DFT results

Crystal & Space group & System & Theory & Remark & Result \\
\hline
zinc-blende ZnS & F-43m & -1% biaxial strain in the (001) plane & DFT-PBEsol & - & strain energy 1.342 meV atom⁻¹; mean in-plane stress (negative in compression) -0.964 GPa \\
Ti2PdZn & #123 & -2% biaxial strain parallel to (001) & PET-OMAD-S (machine-learned potential) & - & strain energy 1.565 meV atom⁻¹; mean in-plane stress (negative in compression) -0.742 GPa \\
gallium monosulfide & - & two-dimensional crystal, +1.2% equibiaxial in-plane strain & DFT-PBE & - & strain energy 2.113 meV atom⁻¹; mean in-plane 2D stress (positive = tensile) 1.115 N/m \\
TiTa2NbC4 & #12 & uniaxial strain ε = +1% along [100] & PET-MAD-S 1.6 (machine-learned potential) & - & strain energy 1.107 meV atom⁻¹; applied uniaxial stress (σ > 0 for tension) 3.270 GPa \\
Ge2P2Te & - & two-dimensional crystal, +1.2% equibiaxial in-plane strain & MACE-MPA-0 (machine-learned potential) & - & strain energy 3.763 meV atom⁻¹; mean in-plane 2D stress (positive = tensile) 2.126 N/m \\
Cd4S3Se & #8 & -3% biaxial strain parallel to (001) & DFT-PBE & doubtful & strain energy 11.13 meV atom⁻¹ \\
Mg2CdZnO4 & #12 & -1% biaxial strain parallel to (100) & DFT (r2SCAN) & - & strain energy 2.102 meV atom⁻¹; mean in-plane stress (negative in compression) -3.248 GPa \\
delta′-dititanium nitride & - & +1.6% (001) biaxial strain, out-of-plane dimension fixed & PET-MAD-S 1.6 (machine-learned potential) & - & strain energy 9.091 meV atom⁻¹; mean in-plane stress (negative in compression) 6.957 GPa \\
cubic perovskite BaMoO3 & - & +2% (110) biaxial strain, out-of-plane dimension fixed & vdW-DF-C09 & - & strain energy 14.03 meV atom⁻¹; mean in-plane stress (negative in compression) 8.268 GPa \\
Mg3Al2O6 & R3m & +1.6% biaxial strain in the (0001) plane, other dimensions held & DFT-PBEsol & - & strain energy 6.186 meV atom⁻¹; mean in-plane stress (negative in compression) 5.914 GPa \\
wurtzite beryllium selenide & #186 & -3% biaxial strain parallel to (0001) & DFT-PBEsol & - & strain energy 19.81 meV atom⁻¹; mean in-plane stress (negative in compression) -6.490 GPa \\
TiVCl6 & P-31m & -1.6% uniaxial strain along [0001] & PBE+D3(BJ) & doubtful & strain energy 1.824 meV atom⁻¹ \\
BaCaNb2O6 & #123 & -4.5% biaxial strain parallel to (001) & revPBE & - & strain energy 70.61 meV atom⁻¹; mean in-plane stress (negative in compression) -20.94 GPa \\
TaNbC2 & P-6m2 & -1.5% biaxial strain in the (0001) plane & PET-MAD-S 1.6 (machine-learned potential) & - & strain energy 7.701 meV atom⁻¹; mean in-plane stress (negative in compression) -7.166 GPa \\
CdZnTe2 & #160 & -0.75% biaxial strain parallel to (0001) & DFT-PBEsol & - & strain energy 0.830 meV atom⁻¹; mean in-plane stress (negative in compression) -0.560 GPa \\
K2Na3Ag3Se4 & Cm & -1% biaxial strain in the (001) plane & DFT-PBE & - & strain energy 0.924 meV atom⁻¹; mean in-plane stress (negative in compression) -0.464 GPa \\
zinc germanium diarsenide & #160 & shear strain of +1.8% between the [1-100] and [0001] directions & DFT-PBEsol & - & strain energy 0.639 meV atom⁻¹; τ 0.511 GPa \\
Cs6ZnSnS6 & #8 & +2.4% biaxial strain parallel to (100) & DFT-PBEsol & - & strain energy 2.935 meV atom⁻¹; mean in-plane stress (negative in compression) 0.561 GPa \\
tungsten mononitride & #186 & uniaxial strain ε = -1% along [0001] & PET-OMat-S (machine-learned potential) & - & strain energy 0.839 meV atom⁻¹; applied uniaxial stress (σ > 0 for tension) -3.237 GPa \\
tungsten(IV) sulfide & - & two-dimensional crystal, +2% equibiaxial in-plane strain & DFT (r2SCAN) & - & strain energy 13.09 meV atom⁻¹; mean in-plane 2D stress (positive = tensile) 3.561 N/m \\
wurtzite gallium(III) antimonide & - & uniaxial strain ε = -1.5% along [11-20] & DFT (r2SCAN) & doubtful: the cell may not be fully relaxed & strain energy 2.110 meV atom⁻¹; applied uniaxial stress (σ > 0 for tension) -1.318 GPa \\
Pd3IrPt2Ge3 & Pm & -3% biaxial strain in the (010) plane & DFT-PBEsol & doubtful & strain energy 17.28 meV atom⁻¹ \\
Hf2Zr2S3Se5 & P3m1 & +3% biaxial strain in the (0001) plane, other dimensions held & MACE-MPA-0+D3(BJ) (machine-learned potential) & - & strain energy 17.52 meV atom⁻¹; mean in-plane stress (negative in compression) 3.743 GPa \\
Si8CGe7 & #38 & uniaxial strain ε = -1% along [100] & PET-MAD-S 1.6 (machine-learned potential) & - & strain energy 0.851 meV atom⁻¹; applied uniaxial stress (σ > 0 for tension) -1.403 GPa \\